DFT results

PET-OMAD-S (machine-learned potential) gives triclinic ordered BeAs0.5P3.5 (space group P1) a lowest ω_opt(Γ) (< 0 if imaginary) of 127.2 cm^-1.
PET-OMAD-S (machine-learned potential) predicts that tetragonal Pd2NbTi3 (space group P4/mmm) has a V/N of 15.7 Å³ per atom.